## Y2RhSi (Amm2)
r2SCAN results
E_f: -0.91 eV atom⁻¹